DFT results

Compound	Symmetry	Case	Method	Calculated energy gap [eV]
Sc₂AlN₃	C2/m, no. 12	under uniaxial strain of -4.5% in the [100] direction, other dimensions fixed	WC	0.2
PbSi₃CGe₃	Pmm2, no. 25	-1% biaxial strain parallel to (100)	revTPSS	0.0